First-principles data

Crystal & Space group & Case & Functional & Result \\
\hline
KLiMnO2 & C2/m & spins ferromagnetic & PBEsol & largest spin moment on one atom 3.923 μB \\
CrAg$_{3}$Rb$_{2}$O$_{4}$ & Ibam, #72 & - & r2SCAN & largest spin moment on one atom 1.850 μB \\
CrNa$_{3}$H$_{6}$ & C2/m, #12 & biaxially strained by -0.5% in the (001) plane & PBEsol & largest spin moment on one atom 2.641 μB; median energy of the optical transitions 6.010 eV; energy relative to the unstrained cell 0.223 meV/atom; mean in-plane stress, positive in tension -0.327 GPa \\
MnGeO$_{4}$ & C2/m, #12 & - & MS0 & largest spin moment on one atom 2.784 μB \\